Ag3BiGa2Se6 [I-4] | PBEsol+D3(BJ) (remark: doubtful: it includes the strain energy of another functional's geometry) | formation energy -0.14 eV per atom
Zn2HfSiO6 [R3] | HSE06 | elastic constant C44 113.6 GPa | transverse speed of sound in a polycrystal 3.956 km/s | elastic Debye temperature 610.5 K
Ti5TaSb2 [P-4m2] | PBEsol | volume 17.2 Å³ per atom
BaZnAlGa2 [Imm2] | PBEsol | volume 21.5 Å³ per atom
LaSn [Cmcm] | r²SCAN | longest distance from La to its first shell of neighbours 3.604 Å
K2MnBr4 [I4/mmm], in the Rb2MnBr4 lattice | TASK | net magnetic moment 0.71 μB per atom
CsNbCl3 [P6_3/mmc] | PBEsol (remark: doubtful: the k-mesh, or the interpolation on it, may be too coarse) | density of states within about 0.2 eV of the Fermi level 0.093 states/eV per atom
Hf9Ni11 [I4/m] | MACE-MPA-0 (machine-learned potential) | volume 15.7 Å³ per atom